| formula | system | theory | remark | oxygen-17 quadrupolar coupling C_Q [MHz] | EFG asymmetry parameter η |
|---|---|---|---|---|---|
| amorphous ternary oxide containing indium and gallium in a mole ratio of 1 to 5 | O atom (bonded to 3 Ga; 3.62 Å from the defect) at an O vacancy holding one H (charge -1; as H on metal; the missing O was bonded to 3 Ga; nearest metals Ga at 1.9 Å, Ga at 2.0 Å, Ga at 2.6 Å, Ga at 3.2 Å and Ga at 3.4 Å) | DFT-r2SCAN | such values missed their lab check; a learned potential made the glass; metals trap two of the electrons, and in HSE06 such forms are almost never as stable as charge +1 | 6.29 | 0.40 |